Computed values

Formula; Space group; System; Functional; Result
Bi₄Si₃O₁₂; I-43d, no. 220; Clᵢ; the study of a defect (r²SCAN, against HSE06's band edges, with one trapped carrier's self-interaction removed); "defect's formation energy in mid-gap, under the growth that favours it 1.31 eV; interstitial's formation energy in mid-gap, from its element 0.07 eV"
Sc₂Se₃; Fddd, no. 70; Nᵢ; the study of a defect (r²SCAN, against HSE06's band edges); "defect's formation energy in mid-gap, under the growth that favours it 2.64 eV; interstitial's formation energy in mid-gap, from its element 1.61 eV"
Sc₄Ba₃O₉; R-3m, no. 166; Liᵢ; the study of a defect (r²SCAN, against HSE06's band edges); "defect's formation energy in mid-gap, under the growth that favours it 0.43 eV; interstitial's formation energy in mid-gap, from its element 0.13 eV"
Bi₄Ba₇O; C2/m, no. 12; Sᵢ; the study of a defect (r²SCAN+rVV10, against HSE06's band edges); "defect's formation energy in mid-gap, under the growth that favours it 1.36 eV; interstitial's formation energy in mid-gap, from its element -2.54 eV"
ZnHg₂Se₃; Cc, no. 9; Feᵢ; the study of a defect (r²SCAN+rVV10, against HSE06's band edges); "defect's formation energy in mid-gap, under the growth that favours it 0.62 eV; interstitial's formation energy in mid-gap, from its element 0.36 eV"
spinel Mg₂GeO₄; -; Oᵢ; the study of a defect (r²SCAN, against HSE06's band edges); "defect's formation energy in mid-gap, under the growth that favours it 3.99 eV; interstitial's formation energy in mid-gap, from its element 2.89 eV"
wurtzite InAs; P63mc; Hg on In's site; the study of a defect (r²SCAN, against HSE06's band edges); defect's formation energy in mid-gap, under the growth that favours it 0.83 eV
Al₃YN₄; Cm, no. 8; Mg_{Al}; the study of a defect (r²SCAN, against HSE06's band edges); defect's formation energy in mid-gap, under the growth that favours it 0.12 eV
InAl3As4; P-43m; Si on As's site; the study of a defect (r²SCAN, against HSE06's band edges, with one trapped carrier's self-interaction removed); defect's formation energy in mid-gap, under the growth that favours it 0.93 eV
GaHgSbTe; R3m, no. 160; Brᵢ; the study of a defect (r²SCAN+rVV10, against HSE06's band edges); "defect's formation energy in mid-gap, under the growth that favours it 1.88 eV; interstitial's formation energy in mid-gap, from its element 0.57 eV"
Bi₂OSe₂; P4/nmm, no. 129; Ge_{Bi}; the study of a defect (r²SCAN+rVV10, against HSE06's band edges, with one trapped carrier's self-interaction removed); defect's formation energy in mid-gap, under the growth that favours it 1.45 eV
Ga4SnSb2Se; I-42m; P on Se's site; the study of a defect (r²SCAN+rVV10, against HSE06's band edges); defect's formation energy in mid-gap, under the growth that favours it 0.06 eV
Mg2PN3; Cmc21; Li on Mg's site; the study of a defect (r²SCAN, against HSE06's band edges, with one trapped carrier's self-interaction removed); defect's formation energy in mid-gap, under the growth that favours it -0.10 eV
NaBaSn; Imm2; interstitial Co; the study of a defect (r²SCAN, against HSE06's band edges); "defect's formation energy in mid-gap, under the growth that favours it 1.45 eV; interstitial's formation energy in mid-gap, from its element 1.45 eV"
orthorhombic YF₃; -; Cd_{Y}; the study of a defect (r²SCAN, against HSE06's band edges, with one trapped carrier's self-interaction removed); defect's formation energy in mid-gap, under the growth that favours it -1.60 eV
Pb5Zr4TiO15; Cm; Lu on Zr's site; the study of a defect (r²SCAN, against HSE06's band edges, with one trapped carrier's self-interaction removed); defect's formation energy in mid-gap, under the growth that favours it 0.08 eV
GaTaO4; Pnc2; Ir on Ga's site; the study of a defect (r²SCAN, against HSE06's band edges); defect's formation energy in mid-gap, under the growth that favours it 0.96 eV
ordered Sn₀.₇₅Ge₀.₂₅O₂; Immm, no. 71; Ga_{Sn}; the study of a defect (r²SCAN, against HSE06's band edges, with one trapped carrier's self-interaction removed); defect's formation energy in mid-gap, under the growth that favours it 1.25 eV
ordered Hg₀.₂₅Zn₀.₇₅Se; Pmn2₁, no. 31; Au_{Zn}; the study of a defect (r²SCAN+rVV10, against HSE06's band edges, with one trapped carrier's self-interaction removed); defect's formation energy in mid-gap, under the growth that favours it 1.00 eV
MgCa₃O₄; Cmmm, no. 65; Mgᵢ; the study of a defect (r²SCAN, against HSE06's band edges); "defect's formation energy in mid-gap, under the growth that favours it 1.01 eV; interstitial's formation energy in mid-gap, from its element 1.01 eV"
BeCd₃O₄; Pmn2₁, no. 31; Na_{Cd}; the study of a defect (r²SCAN, against HSE06's band edges, with one trapped carrier's self-interaction removed); "defect's formation energy in mid-gap, under the growth that favours it 0.90 eV; defect's formation energy in mid-gap on its cheapest site, under the growth that favours it 0.90 eV"
MgCd3Te4; Amm2; Bi on Te's site; the study of a defect (r²SCAN+rVV10, against HSE06's band edges, with one trapped carrier's self-interaction removed); defect's formation energy in mid-gap, under the growth that favours it 0.97 eV
Ag4CdGe2S7; Cc; interstitial Zn; the study of a defect (r²SCAN, against HSE06's band edges); "defect's formation energy in mid-gap, under the growth that favours it 1.65 eV; interstitial's formation energy in mid-gap, from its element 0.17 eV"
ordered Mg₀.₂Cd₀.₈Se; I-4, no. 82; Coᵢ; the study of a defect (r²SCAN+rVV10, against HSE06's band edges); "defect's formation energy in mid-gap, under the growth that favours it 1.43 eV; interstitial's formation energy in mid-gap, from its element 1.43 eV"